## one Fe atom on free-standing monolayer h-BN with a six-atom hole (one ring) whose 6 rim atoms each carry one H, where it lands
r2SCAN+rVV10 results
Fe Bader charge: 0.24 e
local magnetic moment on the Fe atom from Hirshfeld partitioning: 3.80 μB
net spin magnetization: 4 μB
r<sub>min</sub>(Fe–B): 2.13 Å